Computed values

Zr₅FeAu₂ (space group Pbam, orthorhombic) was studied in r2SCAN, where its net magnetic moment equals 0.0 μB/atom.